When Heusler ZrPd2Al [Fm-3m] is calculated with r2SCAN (remark: doubtful: it includes the strain energy of another functional's geometry), the ΔE_f is -0.84 eV per atom.
We ran r2SCAN on CsCl-type MgPd [Pm-3m] and found that its ΔE_f is -0.72 eV per atom.
We ran RPBE on MgInAlO4 [R3m] and found that its ΔE_f is -2.22 eV per atom.
As measured, LaTe (Fm-3m) has a formation enthalpy of -279.2 kJ/mol (298 K, Knudsen effusion mass spectrometry). When NaCl-type LaTe is calculated with PBE+D3(BJ), the ΔE_f is -1.60 eV per atom.